DFT-PBEsol gives the band of the Ge-H stretch of GeH bonded to Ge and two Si (2 modes per cell) at the reacting site after the step Cl* + H* → HCl(g) (with one atom from each of two neighbouring top atoms that aren't dimerised (GeH-Cl and GeH-H); each site atom also has an outer H) on Si(001)-2×1 with adsorbed H on all spectator sites (in-plane cell area of 2.4 nm²) (remark: the product may have lower forms) an intensity-weighted average harmonic wavenumber of 2013 cm^-1.